Computed values

r2SCAN on r2SCAN+rVV10 geometries run on β-Si3N4(0001) with 6.0 NH2 and 6.0 NH per nm², surface N atom (bonded to 2 H and Si, and to Hf of the adsorbate; 0.2 Å above the adsorbate-free surface's top heavy atom) beside the adsorbed product of the step N-H* + Hf(NEtMe)4 → N-Hf(NEtMe)3* + HNEtMe, coverage 0.67 per nm² (remark: the product may have lower forms) finished: N Bader charge (ground state) = -1.62 e, Q_Bader of N (final state, incl. core-hole charge) = -1.43 e